First-principles data

Mg2Pd2Si3 (C2/m) by r²SCAN => volume 15.9 Å³/atom